DFT results

hexagonal Ti (P63/mmc), He_{i} center, helium pressure of 1 bar, provided no compound is formed | r2SCAN+rVV10 on rescaled r2SCAN geometries (remark: not checked against measurements) | base-10 logarithm of the solid solubility of helium at 100 °C in atoms per matrix atom: -45.4 | base-10 logarithm of the solid solubility of helium at 400 °C in atoms per matrix atom: -28.0 | base-10 logarithm of the solid solubility of helium at 800 °C in atoms per matrix atom: -19.8
orthorhombic Ni2Si (Pnma), He_{i} center, helium pressure of 1 bar, provided no compound is formed | RPBE on rescaled r2SCAN geometries (remark: not checked against measurements) | base-10 logarithm of the solid solubility of helium at 100 °C in atoms per matrix atom: -69.8 | base-10 logarithm of the solid solubility of helium at 400 °C in atoms per matrix atom: -41.8 | base-10 logarithm of the solid solubility of helium at 800 °C in atoms per matrix atom: -28.8
Co (Fm-3m), He trapped at a vacancy, ferromagnetic, vacancies in equilibrium, under 1 bar of He, if no compound forms | r2SCAN on rescaled RPBE geometries (remark: not checked against measurements; this functional tends to overestimate metals' moments) | base-10 logarithm of the solid solubility of helium at 100 °C in atoms per matrix atom: -57.6 | base-10 logarithm of the solid solubility of helium at 400 °C in atoms per matrix atom: -34.6 | base-10 logarithm of the solid solubility of helium at 800 °C in atoms per matrix atom: -23.9
cubic Pd (Fm-3m), He_{i} center, helium pressure of 1 bar, provided no compound is formed | r2SCAN+rVV10 on rescaled r2SCAN geometries (remark: not checked against measurements; run without spin, though r2SCAN would give the crystal moments) | base-10 logarithm of the solid solubility of helium at 100 °C in atoms per matrix atom: -56.6 | base-10 logarithm of the solid solubility of helium at 400 °C in atoms per matrix atom: -33.6 | base-10 logarithm of the solid solubility of helium at 800 °C in atoms per matrix atom: -22.7